Computed values

crystal; case; theory; remark; result
free-standing α-PbO2-type (Pbcn) GeO2(110) slab with 4 cation layers; top and bottom surfaces each with 2 HF added per 33 Å², Miller indices of the 4.3 × 5.3 × 4.8 Å cell; PBEsol on r²SCAN+rVV10 geometries; not checked against measurements; "surface energy γ (mean of both faces, relative to the crystal and free HF at 0 K) -0.7 J/m^2; 0 K formation energy E_f relative to bulk rutile (P42/mnm) and HF(g) -69.2 meV per cation; parent-crystal energy referenced to the bulk P42/mnm rutile phase 98.0 meV per cation; binding energy per adsorbed HF relative to the pristine film (negative for favorable binding) -1.990 eV"
a free-standing (001) film of 6 cation layers cut from monoclinic (P21/c) Hf0.5Zr0.5O2; Hf and Zr in alternate planes, with 4 H2O taken up on each face per 27 Å² cell; one-shot HSE06 on r²SCAN+rVV10 orbitals and geometries; the same calculation in r2SCAN+rVV10 missed its lab check; surface energy γ (mean of both faces, relative to the crystal and free H2O at 0 K) -0.7 J/m^2